| compound | space group | case | functional | result | expt. |
|---|---|---|---|---|---|
| TiNbN2 | P4/mmm | +2.4% biaxial strain in the (110) plane | r²SCAN | lattice parameter along the a axis 3.092 Å; lattice parameter c 4.428 Å; theoretical density 6.623 g/cm3; mean NN distance 2.151 Å; distance from titanium to the closest atom in its first coordination shell 2.151 Å; longest center-to-vertex distance in the Ti coordination polyhedron 2.222 Å | - |
| ordered GeS$_{0.25}$Se$_{0.25}$Te$_{0.5}$ | Pm | - | rev-vdW-DF2 | lattice parameter along the a axis 4.538 Å; unit-cell edge length b 3.994 Å; lattice parameter c 11.11 Å; theoretical density 5.414 g/cm3; mean NN distance 2.631 Å; lattice parameter β (conventional cell) 90.52 ° | - |
| NbWS4 | P-6m2 | +0.5% biaxial strain in the (0001) plane | PBE+D3(BJ) | lattice parameter along the a axis 3.243 Å; lattice parameter c 11.99 Å; theoretical density 6.156 g/cm3; mean NN distance 2.439 Å; distance from tungsten to the closest atom in its first coordination shell 2.425 Å; longest center-to-vertex distance in the W coordination polyhedron 2.425 Å | - |
| GeSi3O8 | P3 | -2.4% biaxial strain in the (0001) plane | PBEsol | lattice parameter along the a axis 4.961 Å; lattice parameter c 8.807 Å; theoretical density 2.520 g/cm3; mean NN distance 1.625 Å; distance from germanium to the closest atom in its first coordination shell 1.719 Å; longest center-to-vertex distance in the Ge coordination polyhedron 1.737 Å | - |
| ordered Sn$_{0.5}$Ge$_{0.25}$Si$_{0.25}$O$_2$ | Cmm2 | under biaxial strain of +3% in the (010) plane | PBE | lattice parameter along the a axis 6.680 Å; unit-cell edge length b 6.435 Å; lattice parameter c 6.241 Å; theoretical density 5.770 g/cm3; mean NN distance 1.914 Å; distance from germanium to the closest atom in its first coordination shell 1.929 Å | - |
| Sc$_2$GaAl$_3$N$_6$ | C2/m | C2/m configuration, 43% heteroatomic pairs | PBE | lattice parameter along the a axis 9.481 Å; unit-cell edge length b 4.330 Å; lattice parameter c 6.044 Å; theoretical density 4.576 g/cm3; mean NN distance 2.071 Å | - |
| wurtzite ZnO | P63mc | +2% uniaxial strain along [1-100] | LDA | lattice parameter along the a axis 3.228 Å; lattice parameter c 5.123 Å; theoretical density 5.936 g/cm3; mean NN distance 1.947 Å; distance from oxygen to the closest atom in its first coordination shell 1.947 Å; longest center-to-vertex distance in the O coordination polyhedron 1.954 Å | unstrained ZnO (wurtzite, P63mc): a = 3.249, c = 5.207 Å (300 K); unstrained ZnO (zincite, P63mc): density = 5.6 g/cm³ |
| Ba$_2$PbTiO$_6$ | Pmm2 | -2.4% [100] uniaxial strain | r²SCAN | lattice parameter along the a axis 4.054 Å; unit-cell edge length b 8.273 Å; lattice parameter c 4.273 Å; theoretical density 7.251 g/cm3; mean NN distance 2.141 Å; distance from lead to the closest atom in its first coordination shell 2.028 Å | - |